## BiCu3Ni4O12 (space group Im-3)
r2SCAN+DMFT at 600 K, paramagnetic results
band gap of the paramagnetic state from DMFT: 0.0 eV

## TaW3 (space group Immm), (110) surface
r2SCAN results
surface energy: 3.77 J/m2

## Sr₂Ru₂O₇ (space group Fd3̄m)
r2SCAN results
V/N: 12.9 Å3/atom

## ZrSnO₄ (space group P2/c)
G0W0 with the Bethe-Salpeter equation (from r2SCAN) results
remark: estimated for the indirect exciton, with the direct one at 5.25 eV
calculated G0W0+BSE optical gap: 5.16 eV

## Ba₂MgH₆ (space group P3̄m1), (011̄2)-oriented surface
r2SCAN+rVV10 results
surface energy: 0.61 J/m2

## Li₂B₂Se₅ (space group C2/c)
r2SCAN results
heat of formation: -0.61 eV/atom

## TiV₃ (space group P4/nmm)
r2SCAN results
max. atomic moment: 1.72 μ_B
volume magnetization μ0M: 0.00 T
unsigned degree of spin polarisation at EF: 0.00 %
E(lowest non-FM order) − E(FM): -62 meV per magnetic atom

## Sr2NdRuO6 (space group Pc), (010) surface
r2SCAN results
remark: 4f levels left out
valence band maximum below the vacuum level: 4.81 eV

## Mg₃Pd (space group P6₃/mmc)
r2SCAN results
modulus of rigidity: 20 GPa
elastic modulus: 53 GPa

## AgZn₂AlS₄ (space group I4̄)
r2SCAN results
crystal density: 4.01 g/cm^3
E_compound − E_competing phases: 24 meV/atom
cohesive energy: 3.58 eV/atom

## CrMnB₂ (space group Amm2)
r2SCAN results
compression modulus: 258 GPa

## OsAsTe (space group P2₁/c)
r2SCAN results
modulus of rigidity: 99 GPa
elastic modulus: 242 GPa